Computed values

- F-substituted, OH-terminated amorphous InGaZnO₄ (rearranged, 3.4 OH nm⁻² replaced), reaction OH(surface) + HF(g) → F(surface) + H2O(g), 1.16 nm² cell: r2SCAN+rVV10 (remark: not checked against measurements; one patch of a glass that a learned potential made) mean reaction energy (from zero up to this coverage) -0.24 eV, mean reaction energy (from 1.7 per nm² up to this coverage) -0.13 eV
- clean W(110), reaction CH3O3S* + H2O → MeSO3H + OH* at a full inhibitor layer of methanesulfonic acid (bound by MeSO3H → CH3SO3* + ½ H2; 6.1 per nm²), 1.48 nm² cell: r2SCAN+rVV10 (remark: this method missed its lab check on layers' densities and losses; a higher saddle may lie on the way; a lower path may exist; includes a rearrangement of the surface; the top comes before the co-reactant splits) activation barrier (from the adsorbed state) 1.93 eV
- gas-phase reaction AlCl2(NH2) → AlCl2 + NH2: a collision-limit estimate on ωB97M(2)//PBE0-D3(BJ) (remark: not checked against measurements) log10 of an upper bound on the high-pressure rate constant in s⁻¹ (200 °C) -31.3, log10 of an upper bound on the high-pressure rate constant in s⁻¹ (300 °C) -22.7, log10 of an upper bound on the high-pressure rate constant in s⁻¹ (400 °C) -16.7
- transition state in the aqueous oxidation of the Ge-Si bond of GeH(GeH3)2-SiH3 (a cluster model of SiGe) by peracetic acid, 3 further explicit waters, etchant at 1 mol/L, one-step oxidation; at this point: Ge-O forms, Si-O forms, Ge-Si breaks, O-O breaks and 4 H transfers: B3LYP-D4/C-PCM Ge-Si distance (bond to the leaving group) 2.492 Å, magnitude of the imaginary frequency 465 cm-1, Ge-O distance (forming bond) 2.680 Å, angle between the forming bond and the bond to the leaving group 41 degrees
- rearranged form of amorphous Si3N4 with F and NH, after replacing 2.6 N per nm² by 3 F each, 1.16 nm² cell: r2SCAN+rVV10 (remark: a rebuilt layer, which a real surface needn't reach; from a provisional projection; one patch of a glass that a learned potential made) mean ICOHP of the intact back bonds to N before the modification (lifted surface Si bonded to 3 F of the added atoms) -7.75 eV, mean ICOHP of the intact back bonds to N after the modification (lifted surface Si bonded to 3 F of the added atoms) -8.53 eV
- clean Si(001)-(2×1) apart from the reaction site, reaction OH* → O* + H* (decomposition of an adsorbed fragment; the group's H moves to a surface Si atom that is two bonds from its site, and its O atom bonds to a surface Si atom that is bonded to its site) at the two atoms of one dimer (Si-OH and Si-H), 2.36 nm² cell: r2SCAN+rVV10 (remark: not checked against measurements) reaction energy -0.09 eV, reaction energy (to the product, at the best site found) -0.67 eV
- diffusion of the Al vacancy along the coincidence interface of Al3Sc(111) with Ru(0001), matched at 3:13 surface cells, rotated by 16.1°, Ru strained by 2.7% and 2.7%: r2SCAN meta-GGA (remark: this method missed its lab check; an idealized interface) segregation energy from the same defect in bulk Al3Sc (negative if bound) -0.03 eV
- all-amorphous HfO₂-on-InGaZn₄O₇ stack, Zn atom (bonded to 4 O at 1.95 to 2.06 Å; 3.2 Å from the defect's centre; 1.8 Å into the amorphous InGaZn4O7 from the interface) at an O vacancy with added 2 H (charge +4; 1.2 Å into the amorphous InGaZn4O7 from the interface) in a stack: r2SCAN ΔSCF on HSE06 geometries (remark: atoms' shifts narrowly missed their lab check; one small model of the interface; includes a wider rearrangement of the stack; the passivant doesn't stay bonded at the defect) core-level Zn 2p binding-energy shift (relative to the mean line inside the amorphous InGaZn4O7 without the defect) 0.40 eV
- SiO adsorbed on Si-terminated MnP-type RhSi(011) (axes b < a < c): detailed balance with unit sticking on rev-vdW-DF2 (remark: this method missed its lab check on binding energies) log10 of the desorption rate constant in s⁻¹ (200 °C) -14.5, log10 of the desorption rate constant in s⁻¹ (300 °C) -9.1, log10 of the desorption rate constant in s⁻¹ (400 °C) -5.3
- clean Ru(0001), reaction HfCp(NMe2)3 → Hf(C5H5)(NMe2)2* + NMe2* (HfCp(NMe2)3 = (cyclopentadienyl)tris(dimethylamido)hafnium) at a full inhibitor layer of C6H6 (bound by C6H6 → C6H6*; 2.5 per nm²), 1.57 nm² cell: r2SCAN+rVV10 (remark: includes a rearrangement of the surface; the inhibitors move aside, over an unknown barrier) reacting Hf-N distance at the transition state 3.60 Å, reacting N-Ru distance at the transition state 2.06 Å
- pristine (100) surface of TiN, reaction SiH2I2 → SiH2I* + I* at a full inhibitor layer of aniline (bound by aniline → C6H6N* + ½ H2; 4.5 per nm²), less one molecule per cell,, 1.78 nm² cell: optB88-vdW//r2SCAN+rVV10 (remark: not checked against measurements) reaction energy (from the separated reactants to the adsorbed products) -0.83 eV
- gaseous SiH2ClBr, name: bromochlorosilane: ωB97X-D3(BJ) Si-H distance (center to ligand) 1.472 Å, Si-Cl distance 2.039 Å, Si-Br distance 2.199 Å, Br-Si-Cl angle 110 degrees, Br-Si-H angle 109 degrees, Cl-Si-H angle 109 degrees
- substitutional As at a site 4.1 Å below the Cu(111) surface: BEEF-vdW on rescaled rev-vdW-DF2 geometries (remark: the same calculation in rev-vdW-DF2 missed its lab check on pure metals) substitution energy (As taken from gaseous AsH3 minus 3/2 H2, Cu returned to solid Cu) -0.44 eV
- a-SiN:H with 20 at.% H (Si₄₄N₆₂H₂₆ model), reaction Si-H + NH3 → Si-NH2 + H2 of one molecule with one Si-H bond, at one 1.48 Å bond picked as typical, with the attacked Si bonded to H at 1.48, N at 1.71, N at 1.75 and N at 1.75 Å, and the leaving H to 1 Si, with the molecule beside it, before it reacts: r2SCAN+rVV10 (remark: the glass is a bond-switching model) Bader charge of the attacked Si 2.98 e, Bader charge of the leaving H -0.67 e, Bader charge of the molecule's N -1.31 e, Bader charge of the transferred H 0.41 e
- orthorhombic antipolar ZrO₂ (space group No. 61, Pbca) containing titanium on 6.25% of its cation sites, clamped to the polar phase's (111) plane at +1% biaxial strain, in its own lowest orientation, one quasi-random Zr30Ti2O64 cell: DFT-LDA (remark: not checked against measurements) shortest edge of the pseudocubic cell 4.995 Å, middle edge of the pseudocubic cell 5.034 Å, longest edge of the pseudocubic cell 5.219 Å
- a rearranged form of bare β-Ga2O3(010), after adsorbing 0.7 HBr per nm², 1.37 nm² cell: r2SCAN+rVV10 highest occupied level of the slab's upper half (relative to vacuum) -7.09 eV, lowest unoccupied level of the slab's upper half (relative to vacuum) -4.47 eV
- Ga-doped antipolar orthorhombic Pbca Hf₀.₅Zr₀.₅O₂ with 6.25% Ga on the cation sites and 1.56% charge-compensating O vacancies on the O sites, clamped to the polar phase's (001) plane at +2% biaxial strain, in its own lowest orientation, one quasi-random Hf15Zr15Ga2O63 cell: r2SCAN+rVV10 (remark: not checked against measurements) energy relative to the polar Pca21 film -6.6 meV per formula unit
- freestanding ZrO₂ membrane with (111) faces and 10 cation layers, derived from the polar oIII polymorph (Pca2_1), polar axis c, with 1 × (OH⁻ added on the positive face and H⁺ added on the negative face) per 46 Å² cell: one-shot HSE06 on r2SCAN+rVV10 orbitals and geometries (remark: not checked against measurements; sensitive to the arrangement of H; the k-mesh can miss a band edge) electron affinity (from the bulk band edge, polarization's positive face) 2.10 eV, electron affinity (from the bulk band edge, polarization's negative face) 1.48 eV
- cyclo[CCCH(O)CHCHCH] surface species on rhodium (211): rev-vdW-DF2 (remark: this method missed its lab check) formation energy (against H2O(g), CH4(g) and H2(g)) 6.07 eV
- surface reaction (CH₃)₃CNH₂_ads → CH₃C(CH₂)(CH₃)NH₂_ads + H_ads on Mo(110) with 3.6 × 10¹⁴ cm⁻² of preadsorbed PF₃, 1.12 nm² cell: harmonic transition-state theory on optB88-vdW//rev-vdW-DF2 (remark: the same calculation in rev-vdW-DF2 missed its lab check on clean surfaces' barriers; may be too fast, as any rise to the separated fragments isn't counted) log10 of the forward rate constant in s⁻¹ (200 °C) 6.7, log10 of the forward rate constant in s⁻¹ (300 °C) 7.8, log10 of the forward rate constant in s⁻¹ (400 °C) 8.5
- gas-phase reaction SiCl3(hmds) → SiCl3 + hmds, hmds: bis(trimethylsilyl)amido: PBE0-D3(BJ) (remark: not checked against measurements) bond dissociation enthalpy at 298 K 451.6 kJ/mol, reaction entropy at 298 K and 1 bar 225 J/(mol K)
- the gas-phase dissociative electron attachment e⁻ + W(CO)5(CNMe) → W(CO)5⁻ + CNMe, CNMe: methyl isocyanide: B2GP-PLYP-D3(BJ)//ωB97X-D3(BJ) (remark: not checked against measurements) thermochemical threshold energy at 0 K 0.17 eV
- gas-phase dissociation SnMe3(OH)⁻ → SnMe3 + OH⁻: ωB97M-V//ωB97X-D3(BJ) (remark: not checked against measurements; the ion is at best metastable) dissociation energy at 0 K 1.97 eV
- Si-O bond-breaking reaction of the SiON model cluster Si(OSiH₃)₂(NH₂)-OSiH₃ by acid hydrolysis with H₃O⁺ as the aqueous etchant, 3 further explicit waters, etchant at 1 mol/L, associative path: r2SCAN-D4/SMD//B3LYP-D4 (remark: this method missed its lab check) Gibbs energy of the fourth transition state relative to the separated reactants (Si-O breaks, 25 °C) 26.3 kJ/mol, Gibbs energy of the product complex relative to the separated reactants (25 °C) 8.5 kJ/mol
- intermediate in the aqueous cleavage of the Si-O bond of Si(OH)3-OSiH3 (a cluster model of SiO2) by acetic acid, 3 further explicit waters, etchant at 1 mol/L, associative path; at this point: adduct: ωB97M-V/SMD//B3LYP-D4 Si-O Wiberg bond order (bond to the leaving group) 0.54, intrinsic atomic orbital charge on the central Si 1.86 e, intrinsic atomic orbital charge on the leaving O -0.99 e
- amorphous SiO₂ with 4.1 OH/nm², MoO2Cl2 adsorbed on a full inhibitor layer of ethanol (bound by EtOH + OH* → C2H5O* + H2O; 3.4 per nm²), less one molecule per cell,, 1.45 nm² cell: transition-state theory on rev-vdW-DF2//r2SCAN+rVV10 (remark: not checked against measurements; one patch of a glass that a learned potential made; the slab has a lower form; with estimated vibrations) log10 of the rate constant of molecular desorption in s⁻¹ (250 °C) 12.1
- CH₃NH₂ adsorbed on Ni-terminated δ-Ni₂Si(100) (axes b < a < c): RPBE//rev-vdW-DF2 (remark: the same calculation in rev-vdW-DF2 missed its lab check) adsorption energy (negative if bound) -0.86 eV, formation energy (against CH4(g), NH3(g) and H2(g)) 0.30 eV
- dissociation step COOH(ad) → CO(ad) + OH(ad) on β-Mo₂N(001) with mixed Mo/N termination: RPBE//rev-vdW-DF2 (remark: not checked against measurements) reaction energy (each species adsorbed separately) -0.67 eV
- clean C54-TiSi₂(001), C atom (in C2H6AlCl; bonded to 3 H and Al, and to Ti of the surface; one of 2 alike) of reacted AlMe2Cl (inserted into a surface bond), coverage 0.64 per nm²: r2SCAN on r2SCAN+rVV10 geometries (remark: the thin slab distorts; the surface is metastable, as it has a lower form; other products may be lower) Bader charge of C (ground state) -0.72 e, Bader charge of C (with the core hole, counting its charge) -1.36 e, adsorbate's gain of Bader electrons with the core hole (which overstates the charge transfer) 0.45, range of the initial-state C 1s shifts over the like atoms (highest less lowest) 0.24 eV
- gas-phase ion-pair formation e⁻ + HfCp2Me → HfCp2⁺ + CH3⁻ + e⁻: ωB97M-V//ωB97X-D3(BJ) (remark: not checked against measurements) thermochemical threshold energy at 0 K 8.48 eV
- selenium-doped InP (F-43m) with a dopant concentration of 3.1×10²⁰ atoms/cm³ (1.56% of the phosphorus replaced), periodic array of neutral dopants, at the undoped r2SCAN+rVV10 lattice, no spin-orbit coupling: TASK on r2SCAN geometries (remark: not checked against measurements) number of free electrons per dopant 1
- bare amorphous Al2O3, Ti atom (in Cl3Ti; bonded to 3 Cl, and to 2 O of the surface) of reacted TiCl4 (split into Cl3Ti (on Al and O) and Cl (on Al)), coverage 0.90 per nm²: r2SCAN ΔSCF on r2SCAN+rVV10 geometries (remark: not checked against measurements; one small patch, and a learned potential made the glass; other products may be lower; less sure for a transition metal in a compound) initial-state part of the Ti 2p3/2 shift (relative to Ti bonded to 4 Cl in gaseous TiCl4) 0.40 eV